Computed values

Within HSE03, the (110) surface of TiFe2Si (Fm-3m) (8.0 Å film) is found to have an electron work function of 4.23 eV.
A (10-10) slab of Ca2Pd6Sb3 (P-62m, hexagonal) (19.7 Å thin film) was studied in optB88-vdW, where its electron work function equals 3.85 eV.
A (11-20) slab of HfTiNi2 (R-3m, rhombohedral) (6.2 Å thin film) was studied in r²SCAN+rVV10, where its electron work function equals 4.06 eV.
Within LDA, a (110) slab of RhPtNiGa (F-43m, cubic) (8.4 Å thin film) is found to have an electron work function of 5.28 eV.
A (110) slab of RhCu4Zn5 (P4/mmm, tetragonal) (4.2 Å thin film) was studied in rev-vdW-DF2, where its electron work function equals 4.78 eV.
Within PBEsol, a (11-20) slab of CoPdNi2 (R3m, rhombohedral) (5.1 Å thin film) is found to have an electron work function of 4.69 eV.
A (010) slab of NiCu5Al6 (Cmmm, orthorhombic) (6.2 Å thin film) was studied in r²SCAN+rVV10, where its electron work function equals 4.76 eV.
Within HISS+SOC, a (101) slab of PtAl4Ge (P4/mmm, tetragonal) (3.4 Å thin film) is found to have an electron work function of 4.18 eV.